DFT results

## amorphous InGaZnO4 of low density (5.53 g/cm³), O atom (bonded to 2 In and 1 Zn; 3.81 Å from the defect) at an O vacancy (charge 0; the missing O was bonded to 3 In and 1 Ga; nearest metals In at 2.2 Å, Ga at 2.2 Å, In at 2.4 Å, In at 2.8 Å and In at 3.0 Å)
HSE06 on r2SCAN geometries results
remark: such values missed their lab check; a learned potential made the glass
C_Q(¹⁷O): 4.58 MHz